Simulation summary

## trigonal Ni-Al compound Ni2Al3 (P-3m1, no. 164), interstitial sulfur diffusion, S replacing Ni at rest, the Ni atom expelled, fastest in-plane direction of (001), 1 bar H2S + 1 bar H2, ideal dilute solution, no compound phase
r2SCAN+rVV10 + harmonic transition-state theory on rescaled r2SCAN geometries and vibrations results
remark: not checked against measurements; the lowest interstitial has a host atom off its site, which may take a high barrier to reach; in the undisturbed crystal it would dissolve less, bind to vacancies more strongly and perhaps move faster; one saddle of the network is mostly a move of host atoms, with an assumed prefactor; reaching this path from the most stable site may cost more
log10 permeability in atoms/(m·s) at 100 °C: -7.9
log10 permeability in atoms/(m·s) at 400 °C: 4.5
log10 permeability in atoms/(m·s) at 800 °C: 10.4